{"formula": "Nb3 Pt2 Ti3", "sg": "R32, rhombohedral", "xc": "DFT-r2SCAN", "DOS near E_F (about ±0.2 eV) [states/eV per atom]": 0.571}
{"formula": "CaCo5", "sg": "P6/mmm", "xc": "DFT-PBEsol", "DOS near E_F (about ±0.2 eV) [states/eV per atom]": 1.512, "spin polarization near the Fermi level [%]": -82.13, "maximum local spin moment [μ_B]": 1.642}
{"formula": "Cl6 Co1 Ni1", "sg": "P-31m, trigonal", "case": "+3% [0001] uniaxial strain, lateral dimensions fixed", "xc": "DFT (LDA)", "remark": "doubtful: the average over energy may be far from the value at the Fermi level itself, and can even change the other way", "DOS near E_F (about ±0.2 eV) [states/eV per atom]": 0.535}
{"formula": "Cu3 Ga2 Ni3", "sg": "Pmmm, orthorhombic", "xc": "DFT-r2SCAN", "DOS near E_F (about ±0.2 eV) [states/eV per atom]": 0.332}